When BaLuAgSe3 (space group Cmcm) is calculated with r2SCAN+rVV10, the formation energy from the elements is -1.8 eV per atom.
We ran DFT-HSE06 on PbSiTeO6 (space group P312) and found that its formation energy from the elements is -1.6 eV per atom.
When ordered Ba0.8Sr0.2O (space group #166) is calculated with r2SCAN+rVV10, the formation energy from the elements is -2.9 eV per atom.
We ran r2SCAN+U on K2NaMnO4 (space group #70) and found that its formation energy from the elements is -1.8 eV per atom.